Computed values

Task: estimate the hybrid DFT (HSE06) result for Mo_i in α-Al2O3 (R-3c) (total magnetic moment 1 μB for q = -1 and 0 μB for q = -2) (remark: one charge is never the lowest (negative U); such barriers missed their lab check, and real ones can be far lower).
Answer: classical electron capture barrier at charge -1 from the configuration coordinate diagram 0.03 eV and Marcus barrier for electron capture in charge state -1 0.03 eV

Task: estimate the hybrid DFT (HSE06) result for N_Si–O_i in c-Si (total magnetic moment 0 μB for q = +1 and 1 μB for q = 0) (remark: one vibration describes it poorly; such barriers missed their lab check, and real ones can be far lower).
Answer: classical h⁺ capture barrier (CCD curve crossing, q_initial = 0) 0.00 eV and nonradiative hole capture barrier in the Marcus approximation, charge state 0 before capture 0.01 eV

Q: What does DD-r²SCAN give for Ta on Hf's site next to interstitial H in HfZrO4 (Pc) (net spin 0 μB at charge -2 and 1 μB at charge -3) (remark: from an extrapolated curve; such barriers missed their lab check, and real ones can be far lower)?
A: The classical electron capture barrier at charge -2 from the configuration coordinate diagram is 0.00 eV.

Q: What does DD-r²SCAN give for vanadium substituting for zinc in wurtzite OZn (total magnetic moment 0 μB for q = +3 and 1 μB for q = +2) (remark: from an extrapolated curve; such barriers missed their lab check, and real ones can be far lower)?
A: The classical electron capture barrier at charge +3 from the configuration coordinate diagram is 0.29 eV.